DFT results

According to r²SCAN, interstitial H in amorphous Sn-Zn oxide (Sn:Zn = 1:2) (charge -1, as a hydroxyl whose O is bonded to Zn at 1.97 Å, Zn at 1.98 Å, Sn at 2.38 Å, with the next O 1.46 Å from H) (remark: a learned potential made the glass; this method's wavenumbers just missed their lab check) has a harmonic ν(O-H) of 2638 cm-1, an O–H bond distance of 1.019 Å and a q$_{Bader}$(H) of 0.63 e.

According to r²SCAN, interstitial H in non-crystalline In-Si oxide of metal ratio In:Si = 5:1 (q = +1, O–H group with O–In = 2.14, 2.14, 2.32 Å and H···O = 1.55 Å to the next O) (remark: a learned potential made the glass; this method's wavenumbers just missed their lab check) has a harmonic ν(O-H) of 2708 cm-1, an O–H bond distance of 1.015 Å and a q$_{Bader}$(H) of 0.63 e.

At the r²SCAN level, H at an interstitial site in amorphous Al-Sn-Zn oxide (Al:Sn:Zn = 1:2:4 at. ratio) (charge -1, hydroxyl O bonded to Zn at 1.92 and 1.94 Å, next O at 1.88 Å from H) (remark: a learned potential made the glass; this method's wavenumbers just missed their lab check) shows a harmonic ν(O-H) of 3480 cm-1, an O–H bond distance of 0.978 Å and a q$_{Bader}$(H) of 0.59 e.

At the r²SCAN level, interstitial H in amorphous In-Ga-Sn-Zn oxide (In:Ga:Sn:Zn = 2:1:1:2) (charge +1, as a hydroxyl whose O is bonded to Ga at 1.91 Å, In at 2.23 Å, with the next O 1.71 Å from H) (remark: a learned potential made the glass; this method's wavenumbers just missed their lab check) shows a harmonic ν(O-H) of 3280 cm-1, an O–H bond distance of 0.987 Å and a q$_{Bader}$(H) of 0.60 e.

At the r²SCAN level, interstitial H in non-crystalline In-Zn oxide of metal ratio In:Zn = 1:3 (q = -1, O–H group with O–Zn = 2.00, 2.08, 2.10 Å and H···O = 2.09 Å to the next O) (remark: a learned potential made the glass; this method's wavenumbers just missed their lab check) shows a harmonic ν(O-H) of 3554 cm-1, an O–H bond distance of 0.972 Å and a q$_{Bader}$(H) of 0.57 e.

According to r²SCAN, H at an interstitial site in amorphous In-Si-Zn oxide (In:Si:Zn = 3:1:2 at. ratio) (q = -1, O–H group with O–In = 2.16, 2.23, 2.63 Å and H···O = 2.57 Å to the next O) (remark: a learned potential made the glass; this method's wavenumbers just missed their lab check) has a harmonic ν(O-H) of 3684 cm-1, an O–H bond distance of 0.969 Å and a q$_{Bader}$(H) of 0.55 e.

According to r²SCAN, interstitial H in amorphous In-Mg oxide (In:Mg = 5:1) (charge -1, as a hydroxyl whose O is bonded to In at 2.15 Å, In at 2.15 Å, with the next O 1.48 Å from H) (remark: a learned potential made the glass; this method's wavenumbers just missed their lab check) has a harmonic ν(O-H) of 2896 cm-1, an O–H bond distance of 1.001 Å and a q$_{Bader}$(H) of 0.63 e.

At the r²SCAN level, H at an interstitial site in amorphous Ga-Sn-Zn oxide (Ga:Sn:Zn = 1:2:4 at. ratio) (charge -1, hydroxyl O bonded to Zn at 2.04 and 2.08 Å, next O at 1.71 Å from H) (remark: a learned potential made the glass; this method's wavenumbers just missed their lab check) shows a harmonic ν(O-H) of 3351 cm-1, an O–H bond distance of 0.983 Å and a q$_{Bader}$(H) of 0.59 e.

According to r²SCAN, H at an interstitial site in amorphous In-Ga-Zn oxide (In:Ga:Zn = 2:2:1 at. ratio) (q = +1, O–H group with O–In = 2.32, 2.34, 2.35 Å and H···O = 1.8 Å to the next O) (remark: a learned potential made the glass; this method's wavenumbers just missed their lab check) has a harmonic ν(O-H) of 3258 cm-1 and an O–H bond distance of 0.989 Å.

According to r²SCAN, interstitial H in non-crystalline In-Sn oxide of metal ratio In:Sn = 9:1 (charge -1, hydroxyl O bonded to Sn at 2.20 Å and In at 2.26 and 2.32 Å, next O at 1.39 Å from H) (remark: a learned potential made the glass; this method's wavenumbers just missed their lab check) has a harmonic ν(O-H) of 2080 cm-1, an O–H bond distance of 1.052 Å and a q$_{Bader}$(H) of 0.62 e.

At the r²SCAN level, H at an interstitial site in amorphous In-Sn-Zn oxide (In:Sn:Zn = 1:1:1 at. ratio) (charge state +1, hydroxyl group, bonds O–Zn 2.16 Å, O–Sn 2.18 Å, O–In 2.47 Å, nearest H···O contact 2.46 Å) (remark: a learned potential made the glass; this method's wavenumbers just missed their lab check) shows a harmonic ν(O-H) of 3726 cm-1, an O–H bond distance of 0.967 Å and a q$_{Bader}$(H) of 0.56 e.

According to r²SCAN, interstitial H in amorphous In2O3 (in cells of 150 atoms) (q = -1, O–H group with O–In = 2.12, 2.16, 2.31 Å and H···O = 1.93 Å to the next O) (remark: a learned potential made the glass; this method's wavenumbers just missed their lab check) has a harmonic ν(O-H) of 3467 cm-1, an O–H bond distance of 0.977 Å and a q$_{Bader}$(H) of 0.59 e.

According to r²SCAN, interstitial H in amorphous In-Sc oxide (In:Sc = 5:1) (charge -1, as a hydroxyl whose O is bonded to Sc at 2.17 Å, In at 2.25 Å, Sc at 2.26 Å, with the next O 1.73 Å from H) (remark: a learned potential made the glass; this method's wavenumbers just missed their lab check) has a harmonic ν(O-H) of 3085 cm-1, an O–H bond distance of 0.996 Å and a q$_{Bader}$(H) of 0.58 e.